DFT results

r2SCAN predicts that Ag₂S₃Si (space group P2₁/c, no. 14) has a per-axis u_rms of Si at T = 0 K of 5.1 pm, a per-axis u_rms of Si at T = 300 K of 11.3 pm, a per-axis u_rms of S at T = 0 K of 5.7 pm, a per-axis u_rms of S at T = 300 K of 13.2 pm, a per-axis u_rms of Ag at T = 0 K of 5.7 pm and a per-axis u_rms of Ag at T = 300 K of 19.1 pm.
r2SCAN predicts that CdCu₂GeSSe₃ (space group Cm, no. 8) has a per-axis u_rms of Se at T = 0 K of 4.3 pm, a per-axis u_rms of Se at T = 300 K of 10.6 pm, a per-axis u_rms of Cd at T = 0 K of 4.7 pm and a per-axis u_rms of Cd at T = 300 K of 13.0 pm.
r2SCAN gives kesterite copper zinc tin sulphide a per-axis u_rms of S at T = 0 K of 5.0 pm, a per-axis u_rms of S at T = 300 K of 9.3 pm, a per-axis u_rms of Cu at T = 0 K of 5.3 pm, a per-axis u_rms of Cu at T = 300 K of 12.4 pm, a per-axis u_rms of Zn at T = 0 K of 4.8 pm and a per-axis u_rms of Zn at T = 300 K of 10.6 pm.
r2SCAN gives As₄CdMgSi₂ (space group I-4, no. 82) a per-axis u_rms of Mg at T = 0 K of 6.1 pm, a per-axis u_rms of Mg at T = 300 K of 11.5 pm, a per-axis u_rms of Si at T = 0 K of 4.9 pm, a per-axis u_rms of Si at T = 300 K of 8.9 pm, a per-axis u_rms of As at T = 0 K of 4.2 pm and a per-axis u_rms of As at T = 300 K of 9.4 pm.
r2SCAN gives Ag₂CdGeS₄ (space group Pna2₁, no. 33) a per-axis u_rms of S at T = 0 K of 5.5 pm, a per-axis u_rms of S at T = 300 K of 13.2 pm, a per-axis u_rms of Ge at T = 0 K of 4.3 pm, a per-axis u_rms of Ge at T = 300 K of 10.9 pm, a per-axis u_rms of Ag at T = 0 K of 5.8 pm and a per-axis u_rms of Ag at T = 300 K of 19.1 pm.
r2SCAN gives AlFO₄Sr₃ (space group I4/mcm, no. 140) a per-axis u_rms of O at T = 0 K of 6.3 pm, a per-axis u_rms of O at T = 300 K of 10.4 pm, a per-axis u_rms of F at T = 0 K of 6.6 pm, a per-axis u_rms of F at T = 300 K of 12.4 pm, a per-axis u_rms of Al at T = 0 K of 4.3 pm and a per-axis u_rms of Al at T = 300 K of 6.6 pm.
r2SCAN gives Al₃As₂CuSe₂ (space group P-4m2, no. 115) a per-axis u_rms of Al at T = 0 K of 5.2 pm, a per-axis u_rms of Al at T = 300 K of 9.2 pm, a per-axis u_rms of Cu at T = 0 K of 5.4 pm, a per-axis u_rms of Cu at T = 300 K of 13.1 pm, a per-axis u_rms of As at T = 0 K of 4.1 pm and a per-axis u_rms of As at T = 300 K of 8.5 pm.
r2SCAN gives GaAl4P5 (space group Imm2) a per-axis u_rms of Al at T = 0 K of 5.1 pm, a per-axis u_rms of Al at T = 300 K of 8.5 pm, a per-axis u_rms of P at T = 0 K of 4.8 pm, a per-axis u_rms of P at T = 300 K of 8.0 pm, a per-axis u_rms of Ga at T = 0 K of 4.2 pm and a per-axis u_rms of Ga at T = 300 K of 8.5 pm.
r2SCAN gives Cu2O (space group Pn-3m) a per-axis u_rms of O at T = 0 K of 6.3 pm, a per-axis u_rms of O at T = 300 K of 19.6 pm, a per-axis u_rms of Cu at T = 0 K of 5.9 pm and a per-axis u_rms of Cu at T = 300 K of 19.4 pm.
r2SCAN gives AsBeGeP (space group I2₁2₁2₁, no. 24) a per-axis u_rms of As at T = 0 K of 3.9 pm and a per-axis u_rms of As at T = 300 K of 7.4 pm.
r2SCAN predicts that BaSrTi2O6 (space group I4mm) has a per-axis u_rms of Ba at T = 0 K of 3.3 pm and a per-axis u_rms of Ba at T = 300 K of 6.6 pm.
r2SCAN predicts that alpha-PbO2-type magnesium difluoride has a per-axis u_rms of F at T = 0 K of 5.8 pm, a per-axis u_rms of F at T = 300 K of 8.8 pm, a per-axis u_rms of Mg at T = 0 K of 4.9 pm and a per-axis u_rms of Mg at T = 300 K of 7.5 pm.
r2SCAN gives In6WO12 (space group R-3) a per-axis u_rms of O at T = 0 K of 5.6 pm, a per-axis u_rms of O at T = 300 K of 8.2 pm, a per-axis u_rms of In at T = 0 K of 3.4 pm, a per-axis u_rms of In at T = 300 K of 7.0 pm, a per-axis u_rms of W at T = 0 K of 2.7 pm and a per-axis u_rms of W at T = 300 K of 5.8 pm.
r2SCAN predicts that ferroelectric lithium metatantalate has a per-axis u_rms of Li at T = 0 K of 8.8 pm, a per-axis u_rms of Li at T = 300 K of 11.7 pm, a per-axis u_rms of O at T = 0 K of 5.4 pm, a per-axis u_rms of O at T = 300 K of 7.5 pm, a per-axis u_rms of Ta at T = 0 K of 2.7 pm and a per-axis u_rms of Ta at T = 300 K of 5.4 pm.
r2SCAN predicts that S₅SnTb₂ (space group Pbam, no. 55) has a per-axis u_rms of S at T = 0 K of 5.0 pm, a per-axis u_rms of S at T = 300 K of 8.3 pm, a per-axis u_rms of Sn at T = 0 K of 3.6 pm, a per-axis u_rms of Sn at T = 300 K of 8.0 pm, a per-axis u_rms of Tb at T = 0 K of 3.5 pm and a per-axis u_rms of Tb at T = 300 K of 8.4 pm.
r2SCAN gives Ca₃Al₂O₆ (C3A) (space group I4/mmm, no. 139) a per-axis u_rms of O at T = 0 K of 5.7 pm, a per-axis u_rms of O at T = 300 K of 8.4 pm, a per-axis u_rms of Al at T = 0 K of 4.1 pm, a per-axis u_rms of Al at T = 300 K of 6.0 pm, a per-axis u_rms of Ca at T = 0 K of 4.7 pm and a per-axis u_rms of Ca at T = 300 K of 7.7 pm.
r2SCAN predicts that Li₇NbO₆ (space group R3, no. 146) has a per-axis u_rms of Li at T = 0 K of 8.0 pm, a per-axis u_rms of Li at T = 300 K of 10.5 pm, a per-axis u_rms of O at T = 0 K of 5.6 pm, a per-axis u_rms of O at T = 300 K of 7.9 pm, a per-axis u_rms of Nb at T = 0 K of 3.3 pm and a per-axis u_rms of Nb at T = 300 K of 6.2 pm.
r2SCAN gives α-SrSiO3 (space group C2/c) a per-axis u_rms of O at T = 0 K of 5.9 pm, a per-axis u_rms of O at T = 300 K of 9.4 pm, a per-axis u_rms of Si at T = 0 K of 4.2 pm, a per-axis u_rms of Si at T = 300 K of 7.1 pm, a per-axis u_rms of Sr at T = 0 K of 4.0 pm and a per-axis u_rms of Sr at T = 300 K of 8.2 pm.
r2SCAN gives AgCuGa₂Se₄ (space group I-4, no. 82) a per-axis u_rms of Cu at T = 0 K of 5.6 pm, a per-axis u_rms of Cu at T = 300 K of 14.1 pm, a per-axis u_rms of Ga at T = 0 K of 4.4 pm, a per-axis u_rms of Ga at T = 300 K of 10.4 pm, a per-axis u_rms of Se at T = 0 K of 4.3 pm and a per-axis u_rms of Se at T = 300 K of 10.5 pm.
r2SCAN predicts that Cu₂ZnSiS₄ (CZSiS) (space group Pmn2₁, no. 31) has a per-axis u_rms of Si at T = 0 K of 4.7 pm, a per-axis u_rms of Si at T = 300 K of 7.9 pm, a per-axis u_rms of S at T = 0 K of 4.8 pm, a per-axis u_rms of S at T = 300 K of 8.6 pm, a per-axis u_rms of Cu at T = 0 K of 5.2 pm and a per-axis u_rms of Cu at T = 300 K of 11.4 pm.
r2SCAN predicts that CuCd2GaSe4 (space group I-42m) has a per-axis u_rms of Cu at T = 0 K of 5.6 pm, a per-axis u_rms of Cu at T = 300 K of 14.3 pm, a per-axis u_rms of Ga at T = 0 K of 4.5 pm, a per-axis u_rms of Ga at T = 300 K of 10.8 pm, a per-axis u_rms of Se at T = 0 K of 4.4 pm and a per-axis u_rms of Se at T = 300 K of 11.0 pm.
r2SCAN gives GeO₆Te₂ (space group P2₁/c, no. 14) a per-axis u_rms of O at T = 0 K of 5.8 pm, a per-axis u_rms of O at T = 300 K of 10.2 pm, a per-axis u_rms of Ge at T = 0 K of 3.6 pm, a per-axis u_rms of Ge at T = 300 K of 8.1 pm, a per-axis u_rms of Te at T = 0 K of 3.5 pm and a per-axis u_rms of Te at T = 300 K of 8.7 pm.
r2SCAN gives Cd₃MgTe₄ (space group Amm2, no. 38) a per-axis u_rms of Mg at T = 0 K of 6.4 pm, a per-axis u_rms of Mg at T = 300 K of 14.3 pm, a per-axis u_rms of Cd at T = 0 K of 4.9 pm, a per-axis u_rms of Cd at T = 300 K of 15.4 pm, a per-axis u_rms of Te at T = 0 K of 4.3 pm and a per-axis u_rms of Te at T = 300 K of 13.2 pm.
r2SCAN gives double perovskite La₂O₆PtZn a per-axis u_rms of Pt at T = 0 K of 2.5 pm and a per-axis u_rms of Pt at T = 300 K of 5.5 pm.
r2SCAN predicts that hafnon (hafnium(IV) silicate) has a per-axis u_rms of O at T = 0 K of 5.2 pm, a per-axis u_rms of O at T = 300 K of 7.0 pm, a per-axis u_rms of Si at T = 0 K of 3.7 pm, a per-axis u_rms of Si at T = 300 K of 5.2 pm, a per-axis u_rms of Hf at T = 0 K of 2.6 pm and a per-axis u_rms of Hf at T = 300 K of 4.9 pm.
r2SCAN predicts that monoclinic Ga2S3 (space group Cc) has a per-axis u_rms of S at T = 0 K of 5.4 pm, a per-axis u_rms of S at T = 300 K of 11.2 pm, a per-axis u_rms of Ga at T = 0 K of 4.5 pm and a per-axis u_rms of Ga at T = 300 K of 10.7 pm.
r2SCAN gives GeS₂ (germanium disulphide) (space group I-42d, no. 122) a per-axis u_rms of S at T = 0 K of 5.7 pm, a per-axis u_rms of S at T = 300 K of 12.3 pm, a per-axis u_rms of Ge at T = 0 K of 4.3 pm and a per-axis u_rms of Ge at T = 300 K of 10.5 pm.
r2SCAN predicts that BaF₇P (space group P-1, no. 2) has a per-axis u_rms of F at T = 0 K of 6.9 pm, a per-axis u_rms of F at T = 300 K of 15.5 pm, a per-axis u_rms of P at T = 0 K of 4.7 pm, a per-axis u_rms of P at T = 300 K of 11.4 pm, a per-axis u_rms of Ba at T = 0 K of 4.1 pm and a per-axis u_rms of Ba at T = 300 K of 11.7 pm.
r2SCAN gives beta-calcium orthosilicate a per-axis u_rms of O at T = 0 K of 5.9 pm, a per-axis u_rms of O at T = 300 K of 9.3 pm, a per-axis u_rms of Si at T = 0 K of 4.1 pm, a per-axis u_rms of Si at T = 300 K of 6.6 pm, a per-axis u_rms of Ca at T = 0 K of 4.8 pm and a per-axis u_rms of Ca at T = 300 K of 8.5 pm.
r2SCAN predicts that ZnTiF₆ (zinc fluorotitanate) (space group R-3, no. 148) has a per-axis u_rms of F at T = 0 K of 6.5 pm, a per-axis u_rms of F at T = 300 K of 11.8 pm, a per-axis u_rms of Ti at T = 0 K of 4.0 pm, a per-axis u_rms of Ti at T = 300 K of 8.3 pm, a per-axis u_rms of Zn at T = 0 K of 4.3 pm and a per-axis u_rms of Zn at T = 300 K of 9.2 pm.
r2SCAN predicts that Mg(BF₄)₂ (magnesium fluoroborate) (space group C2/m, no. 12) has a per-axis u_rms of B at T = 0 K of 5.4 pm, a per-axis u_rms of B at T = 300 K of 9.0 pm, a per-axis u_rms of F at T = 0 K of 6.6 pm, a per-axis u_rms of F at T = 300 K of 12.4 pm, a per-axis u_rms of Mg at T = 0 K of 5.2 pm and a per-axis u_rms of Mg at T = 300 K of 9.0 pm.
r2SCAN gives Na2TiI6 (space group P21/c) a per-axis u_rms of Na at T = 0 K of 9.1 pm, a per-axis u_rms of Na at T = 300 K of 23.4 pm, a per-axis u_rms of Ti at T = 0 K of 5.3 pm, a per-axis u_rms of Ti at T = 300 K of 14.5 pm, a per-axis u_rms of I at T = 0 K of 4.9 pm and a per-axis u_rms of I at T = 300 K of 15.9 pm.